DFT results

Formula  Symmetry  Case  Theory  Remark  Result
TaSn2SSe5  Cm  sheet, 2 layers  HSE12  doubtful  work function 5.3 eV
RbCdInCl₆  P312  (112̄0) face, 6.7 Å slab  DFT-LDA  -  electron affinity 4.4 eV
PtPd3Ni4  I4/mmm  (100) surface, 3.8 Å film  optB86b-vdW+SOC  -  net moment 0.5 μB/atom
Mn₂B (dimanganese boride)  Fddd  (010) face, 5.3 Å slab  r2SCAN+rVV10  doubtful: it includes the strain energy of another functional's geometry  surface energy 2.7 J/m2
Zr₄PdAu  P4/mmm  -  r2SCAN meta-GGA  -  energy of formation -0.5 eV/atom
Ta2Te3  -  S substituting for Te (site 2 of 3) in a sheet, 1 in 18  GGA-PBEsol  -  substitution energy -1.0 eV
PtPd₃Ga₄  R3  -  r2SCAN+SOC  -  density of states within about 0.4 eV of the Fermi level 0.248 states/eV per atom
Y₃GaSi₃  Imm2  neutral Si vacancy (9-fold site), 35 atoms per supercell, pure elements as reference  HSE06 hybrid DFT  doubtful: it includes the strain energy of another functional's geometry  defect formation energy 2.1 eV
La₃Zn₂Sn₂  Immm  neutral La vacancy (7-fold site), 35 atoms per supercell, pure elements as reference  HSE06 hybrid DFT  doubtful: it includes the strain energy of another functional's geometry  defect formation energy 3.1 eV
NbFePd₁₄  P4/mmm  neutral Pd vacancy (site 3 of 5), 32 atoms per supercell, pure elements as reference  GGA-PBEsol  -  defect formation energy 1.8 eV
CoCl₃ (cobaltic chloride)  -  two-dimensional (2D) nanosheet  GGA-PBEsol  -  computed widest gap near the Fermi level 1.149 eV; computed gap between filled and empty levels 1.149 eV
Sc₃GeS₂  -  slab model of the (001) surface, approximately 11 Å thick, {110} in cubic notation  HSE12s  -  density of states within about 0.2 eV of the Fermi level 0.360 states/eV per atom